{"formula": "amorphous In-Ga oxide (In:Ga = 1:2)", "case": "O atom (bonded to 2 In and 1 Ga; 3.00 Å from the defect) at an O vacancy (charge 0; the missing O was bonded to 1 In and 2 Ga; nearest metals Ga at 1.2 Å, In at 2.2 Å, Ga at 2.6 Å, Ga at 2.8 Å and Ga at 3.5 Å)", "xc": "r2SCAN", "remark": "not checked against measurements; a learned potential made the glass; with the core hole its sign may differ", "initial-state chemical shift of the O 1s binding energy from its mean in the defect-free film [eV]": -0.46, "O 1s binding energy shift without final-state effects, relative to the same atom in the absence of the defect [eV]": -0.14}
{"formula": "reaction HfH(Cp)* → Hf(Cp)* + H* on Hf/N-terminated HfN(100)", "xc": "optB88-vdW//rev-vdW-DF2", "remark": "the same calculation in rev-vdW-DF2 missed its lab check", "ETS − EIS, with the adsorbed reactant as initial state [eV]": 1.20}
{"formula": "N diffusion along the coincidence interface of Mo(110) with N-terminated wurtzite AlN(000-1)", "case": "matched at 6:5 surface cells, rotated by 19.5°, AlN strained by 1.4% and -0.6%", "xc": "PBEsol", "remark": "the same calculation in r2SCAN missed its lab check; an idealized interface", "barrier to interstitial diffusion of N along [-111] [eV]": 1.87, "barrier to interstitial diffusion of N along [1-12] [eV]": 1.94}
{"formula": "NbAl3", "sg": "I4/mmm", "case": "bound P–vacancy pair, with the vacancy on the Al site,, the lowest of the inequivalent Al sites, P next to 8 Al and 4 Nb", "xc": "RPBE on rescaled r2SCAN geometries", "remark": "not checked against measurements; includes the vacancy's move to another kind of site", "binding energy Eb between the vacancy and the P interstitial (zero-point vibrations omitted, positive if binding is favourable) [eV]": 5.18, "energy released when the vacancy captures an interstitial P atom (positive if exothermic, with r²SCAN zero-point correction) [eV]": 5.21}
{"formula": "amorphous InGaZnO4 of low density (4.75 g/cm³)", "case": "O atom (neighbours Ga at 1.84 Å (which has 4 O), Ga at 1.89 Å (4 O), Ga at 1.92 Å (4 O)), defect-free, quenched sample 7, 1 eV broadening, energy scale calibrated to ZnO's measured peak", "xc": "LAK with a full core hole on r2SCAN geometries", "remark": "such values missed their lab check; a learned potential made the glass", "leading-edge position of the O K-edge XAS at σ_abs = 0.25 Mb [eV]": 532.88, "absorption-weighted mean photon energy ⟨E⟩ at the O K edge from 528 to 548 eV [eV]": 538.55, "energy of the sole O K-edge XANES peak [eV]": 536.1}
{"formula": "InGaAs2", "case": "knocked-on arsenic atom, CuAu-ordered zinc blende structure, bonded to 2 Ga and 2 In, 144-atom cell at 0 K, kicked along [-1 0.25 0.08], 41° from pointing at a bonded neighbour, on a line that passes 1.6 Å from the Ga atom 1.9 Å ahead, one trajectory after a recoil of 17.2 eV", "xc": "HSE06 on r2SCAN geometries", "remark": "not checked against measurements", "stored energy of the relaxed damage [eV]": 5.72}
{"formula": "monoclinic ZrO2", "case": "W substituting for Zr (W_Zr), charge -1, spin 3/2, about C1 symmetry, nucleus: W with 6 O at 2.03 to 2.23 Å, part of the defect and with the most spin", "xc": "r2SCAN on HSE06 geometries", "remark": "transition-metal guests' couplings missed their lab check; the orbital term is left out, and may be large; the isotropic part lacks core polarization; in a test radical the isotropic part was over 25% off the all-electron value", "anisotropic ¹⁸³W hyperfine coupling constant b (A∥ = a + 2b) [MHz]": 1.22}
{"formula": "Zn at the Σ9 (221)[1-10] symmetric tilt grain boundary in fcc Rh", "case": "substituting for Rh, 4.62 solute atoms per nm²", "xc": "r2SCAN", "minimum Zn–Rh separation [Å]": 2.62, "minimum Zn-Zn distance [Å]": 2.69, "Zn solute Bader net charge [e]": 0.43, "normal expansion relative to the clean grain boundary [Å]": -0.02}
{"formula": "gaseous BCl2(NC4H8)", "case": "name: dichloro(pyrrolidino)borane", "xc": "binary-encounter-Bethe (BEB) theory on G0W0 levels//ωB97X-D3(BJ)", "remark": "not checked against measurements", "ionization rate constant Kiz for Maxwellian electrons at Te = 2 eV [m³/s]": 3.9e-16, "ionization rate constant Kiz for Maxwellian electrons at Te = 3 eV [m³/s]": 3.6e-15, "ionization rate constant Kiz for Maxwellian electrons at Te = 5 eV [m³/s]": 2.6e-14, "ionization rate constant Kiz for Maxwellian electrons at Te = 10 eV [m³/s]": 1.4e-13}
{"formula": "Ru(Me-amd)2(CO)2 adsorbed on Ru(10-15) precovered with 10.6 B per nm²", "case": "1.69 nm² cell, Me-amd: N,N'-dimethylacetamidinate", "xc": "r2SCAN+rVV10//rev-vdW-DF2", "remark": "the same calculation in rev-vdW-DF2 missed its lab check on clean surfaces; the surface itself rearranges; a bond is so stretched that an adsorbate may be little more than its pieces; an adsorbed state may be short-lived; the search may have missed a lower arrangement of the layer; the clean surface was searched harder than the layer; it binds differently on the clean surface", "change in adsorption energy relative to the clean surface (positive = weaker binding) [eV]": 2.70}
{"formula": "amorphous ternary oxide containing gallium and zinc in a mole ratio of 1 to 2", "case": "O atom (neighbours Ga at 1.78 Å (which has 3 O), Zn at 1.94 Å (4 O), Zn at 2.05 Å (4 O); 2.56 Å from the defect) at an O vacancy (charge +2; the missing O was bonded to 1 Ga and 2 Zn; nearest metals Zn at 2.1 Å, Zn at 2.1 Å, Ga at 2.5 Å, Zn at 2.9 Å and Zn at 3.3 Å)", "xc": "r2SCAN with half a core hole", "remark": "such values missed their lab check; a learned potential made the glass; includes a lasting rearrangement of the glass", "O K-edge absorption onset shift relative to the same atom without the defect [eV]": -0.58, "defect-induced shift of the same atom's O K-edge absorption centroid [eV]": -0.50}
{"formula": "gaseous ReF2", "case": "name: rhenium difluoride", "xc": "G0W0@ωB97X-D3(BJ)//ωB97X-D3(BJ)", "remark": "not checked against measurements", "BE of occupied level 7 (levels counted from the highest, degeneracies grouped) [eV]": 15.4, "BE of occupied level 8 (levels counted from the highest, degeneracies grouped) [eV]": 16.0, "BE of occupied level 9 (levels counted from the highest, degeneracies grouped) [eV]": 16.5, "BE of occupied level 10 (levels counted from the highest, degeneracies grouped) [eV]": 35.0, "BE of occupied level 11 (levels counted from the highest, degeneracies grouped) [eV]": 35.5}
{"formula": "HfO2", "sg": "Pca2_1", "case": "F-La pair (F_O–La_Hf), charge +1, spin 1/2, on the O site with 3 Hf at a mean 2.10 Å, about C1 symmetry, nucleus: Hf with 7 O at 2.03 to 2.26 Å, 4.01 Å from the atom with the most spin", "xc": "PBEsol on HSE06 geometries", "remark": "a lower, rearranged state exists; the electron may be partly the host's own", "site spin magnetisation (Voronoi-cell integration) [electrons]": 0.008}
{"formula": "β-Ga2O3 (C2/m) with B on 1.67% of the Ga sites (6.3×10²⁰ cm⁻³)", "case": "periodic array of neutral dopants, site beside 4 O, at the undoped r2SCAN lattice, site symmetry m, no spin-orbit coupling", "xc": "r2SCAN", "remark": "not checked against measurements; another form is close in energy, and other methods may prefer it", "folding-corrected conduction band slope dE/dk relative to the undoped band's, at the energy one electron per dopant would fill up to": 0.99, "fraction of spectral weight remaining in the unfolded conduction band at the one-electron-per-dopant filling level [%]": 98, "B character of the CB (at EF for 1 e⁻ per dopant) [%]": 0.2, "fraction of the conduction band on the replaced host atom prior to doping, at the filling level for one electron per dopant [%]": 0.8}
{"formula": "amorphous InGaZnO_x (In/Ga/Zn molar ratio 2/3/1)", "case": "Ga atom (bonded to 4 O at 1.82 to 1.88 Å) (the higher in coupling of 2 such), defect-free, quenched sample 8", "xc": "r2SCAN with semicore states", "remark": "such values missed their lab check; a learned potential made the glass", "NQCC C_Q for Ga-71 [MHz]": 15.9}
{"formula": "the reaction chd* → cyclo[CH2CHCHCHCHCH]* + H* on Mo(110) precovered with 2.7 CH2CHCH2 per nm²", "case": "1.12 nm² cell, chd: 1,3-cyclohexadiene", "xc": "harmonic transition-state theory on r2SCAN+rVV10//rev-vdW-DF2", "remark": "the same calculation in rev-vdW-DF2 missed its lab check on clean surfaces' barriers; the layer rearranges into a higher form than its reference, and a lower one may exist; any barrier to entering the layer is left out; may be too fast, as any rise to the separated fragments isn't counted", "log10 of the reactive sticking probability at 300 °C, assuming no blocking by the layer": 0.0}
{"formula": "β-Ga2O3", "case": "Sr substituting for Ga (Sr_Ga), on the Ga site with 6 O neighbours at a mean 2.00 Å, net spin 1 μB at charge 0 and 0 μB at charge -1", "xc": "r2SCAN + one-dimensional multiphonon theory with HSE06 coupling", "remark": "the same atoms are lower as another defect; the host also self-traps holes; from an extrapolated curve; near or past the s-wave limit, so it only shows fast capture; such values missed their lab check badly, and real capture can be far faster", "direct nonradiative multiphonon hole capture cross section at room temperature, initial charge state -1 [cm²]": 2.6e-14}
{"formula": "La/V co-doped tetragonal Hf0.5Zr0.5O2 (P42/nmc) with 9.38% La and 9.38% V on the cation sites", "case": "stress-free, one quasi-random Hf13Zr13La3V3O64 cell", "xc": "r2SCAN+rVV10", "remark": "this method missed its lab check; the tetragonal cell is distorted, and is tetragonal only on average", "mean static relative permittivity at constant strain": 34.7, "lowest principal static dielectric constant at constant strain": 25.0, "intermediate principal clamped static permittivity ε^S": 35.3, "largest principal static relative permittivity ε^S": 43.9}
{"formula": "stibnite Sb2S3", "case": "interstitial W (W_i), in the growth that favours it most, with chemical potentials relative to the elements of -1.68 eV for W", "xc": "r2SCAN+rVV10 with HSE06 band edges", "remark": "a lower state may be missing; an unsure finite-size correction; not checked against measurements", "E_f(q = +6, EF = E_VBM) [eV]": -2.04}
{"formula": "restructured fluorinated hexagonal-La2O3(0001) slab with F, after HF adsorption at 6.7 per nm²", "case": "1.20 nm² cell", "xc": "HSE06//r2SCAN+rVV10", "remark": "a rebuilt layer, which a real surface needn't reach", "ΔV_vac relative to the unmodified surface, referenced to the bulk-like potential in the slab interior [eV]": -0.03}
{"formula": "Cu(acac)2 adsorbed on Al-terminated θ-CuAl2(001) precovered with 5.5 C2H5 per nm²", "case": "1.83 nm² cell, acac: acetylacetonate", "xc": "rev-vdW-DF2", "remark": "the surface itself rearranges; the layer rearranges into a higher form than its reference, and a lower one may exist; an adsorbed state may be short-lived; it may split as it lands", "longest Cu–O bond in the adsorbed species [Å]": 2.20}
{"formula": "gaseous MoF5(SH)", "case": "name: pentafluoro(sulfanyl)molybdenum", "xc": "G0W0@ωB97X-D3(BJ)//ωB97X-D3(BJ)", "remark": "not checked against measurements", "BE of occupied level 13 (levels counted from the highest, degeneracies grouped) [eV]": 23.7, "BE of occupied level 14 (levels counted from the highest, degeneracies grouped) [eV]": 36.4, "BE of occupied level 15 (levels counted from the highest, degeneracies grouped) [eV]": 37.3}
{"formula": "the gas-phase abstraction Cu(P(CH3)3)Cp + Cl → Cu(P(CH2)(CH3)2)Cp + HCl", "xc": "transition-state theory with Eckart tunneling on r2SCAN-D4//ωB97X-D3(BJ)", "remark": "not checked against measurements; overstated, as the saddle lies below the reactants; the pair may be trapped as a complex", "common logarithm of the high-pressure limiting rate coefficient in cm³ molecule⁻¹ s⁻¹ at 100 °C": -9.4, "common logarithm of the high-pressure limiting rate coefficient in cm³ molecule⁻¹ s⁻¹ at 200 °C": -9.3, "common logarithm of the high-pressure limiting rate coefficient in cm³ molecule⁻¹ s⁻¹ at 300 °C": -9.3, "common logarithm of the high-pressure limiting rate coefficient in cm³ molecule⁻¹ s⁻¹ at 400 °C": -9.3}
{"formula": "amorphous ternary oxide containing indium and zinc in a mole ratio of 2 to 1", "case": "In atom (bonded to 6 O; 2.75 Å from the defect) at interstitial H (charge -1; as a hydroxyl; nearest metals Zn at 2.4 Å, In at 2.5 Å, Zn at 2.6 Å, In at 2.8 Å and In at 3.1 Å)", "xc": "r2SCAN", "remark": "not checked against measurements; a learned potential made the glass; metals trap two of the electrons, and in HSE06 such forms are almost never as stable as charge +1; includes a lasting rearrangement of the glass; without the cell's charged background, about 0.2 eV higher per unit of positive charge; with the core hole its sign may differ", "initial-state chemical shift of the In 1s binding energy from its mean in the defect-free film [eV]": -0.16, "In 1s binding energy shift without final-state effects, relative to the same atom in the absence of the defect [eV]": -0.20}
{"formula": "rutile TiO2", "sg": "P42/mnm", "case": "Pt on Ti's site, charge -1, spin 1/2, about D2h symmetry, nucleus: Ti with 6 O at 1.88 to 1.99 Å, 3.58 Å from the atom with the most spin, mean of 4 alike", "xc": "r2SCAN on HSE06 geometries", "remark": "hardly checked against measurements for such a metal; the orbital term is left out, and may be large; in a test radical the isotropic part was over 25% off the all-electron value", "axial component of the ⁴⁷Ti hyperfine tensor, (A∥ − a_iso)/2 [MHz]": 1.64}
{"formula": "W adatom on the mixed Si–W termination of C11b WSi2(110)", "case": "ideal cut", "xc": "RPBE + transition-state theory with r2SCAN vibrations", "remark": "the same calculation in r2SCAN missed its lab check on pure metals' adatoms; its lowest form is W on Si's site plus Si adatom; this ideal face wouldn't be stable in equilibrium", "log10 D_defect (cm²/s) at 300 °C, ⊥ [-110]": -21.3}
{"formula": "gaseous ZnEt(SH)", "case": "name: ethyl(sulfanyl)zinc", "xc": "binary-encounter-Bethe (BEB) theory on G0W0 levels//ωB97X-D3(BJ)", "remark": "not checked against measurements", "electron-impact total ionization cross section (TICS) at 70 eV [Å²]": 13.4, "electron-impact total ionization cross section (TICS) at 100 eV [Å²]": 13.0, "electron-impact total ionization cross section (TICS) at 200 eV [Å²]": 10.5, "electron-impact total ionization cross section (TICS) at 500 eV [Å²]": 6.41, "electron-impact total ionization cross section (TICS) at 1000 eV [Å²]": 4.01}
{"formula": "GeAsSe", "sg": "Pnna", "case": "interstitial Au", "xc": "r2SCAN+rVV10 with HSE06 band edges", "remark": "a lower state may be missing; such peaks were too low in GaN", "luminescence peak if a centre of charge -1 captures a hole radiatively [eV]": 1.12}
{"formula": "the gas-phase dissociative ionization e⁻ + MgH(NMe2) → MgH + NMe2⁺ (rearranged) + 2 e⁻", "xc": "B2GP-PLYP-D3(BJ)//ωB97X-D3(BJ)", "remark": "not checked against measurements", "thermochemical threshold at 0 K [eV]": 8.66}
{"formula": "w-AlN", "case": "Ir substituting for Al (Ir_Al), net spin 1 μB at charge +1 and 2 μB at charge 0", "xc": "HSE06", "remark": "such energies were too low in their lab check", "vertical emission energy for radiative electron capture at charge state +1 [eV]": 2.57, "vertical photoionisation energy for electron release from charge state 0 [eV]": 4.00, "classical (Franck-Condon) emission energy for radiative hole capture at charge 0 [eV]": 1.59, "vertical absorption energy for exciting a valence band electron to the defect at charge +1 [eV]": 3.03}
{"formula": "GaN(10-10) with one OH adsorbed at each top-layer Ga site and one H at each top-layer N site", "case": "N atom (in C8H25HfN4; bonded to 2 C and Hf; one of 3 alike) of reacted Hf(NMe2)4 (split into C6H18HfN3 (on O) and C2H7N (with H from the slab, with no bond to the surface)), coverage 1.01 per nm²", "xc": "r2SCAN+rVV10", "remark": "other products may be lower", "shortest N-C bond distance [Å]": 1.45, "maximum bond distance r_max(N–C) [Å]": 1.46, "internuclear distance of the nitrogen-hafnium bond [Å]": 2.13, "Δz above the uppermost heavy atom of the adsorbate-free surface [Å]": 1.5}
{"formula": "polar orthorhombic (Pca21) Hf0.25Zr0.75O2 with Ca on 3.12% of the cation sites and compensating vacancies on 1.56% of the O sites", "case": "stress-free, one quasi-random Zr24Hf7CaO63 cell, uniform polarization reversal through the tetragonal structure", "xc": "r2SCAN+rVV10", "mean distance moved by the anions relative to the cations [Å]": 0.530, "effective anion charge averaged over the switching path [e]": -1.97}